[DFT (r2SCAN)] triclinic Pt6Ni5 in P1, #1: formation energy = -0.08 eV atom⁻¹
[r2SCAN+rVV10] hexagonal BeNiLa2I in P-6m2, #187: formation energy = -0.72 eV atom⁻¹
[r2SCAN+U+rVV10] trigonal MnCu2Cs3Br8 in P-3m1, #164: formation energy = -1.28 eV atom⁻¹
[DFT (r2SCAN)] Sc3RhAl2 in P4/mmm: formation energy = -0.67 eV atom⁻¹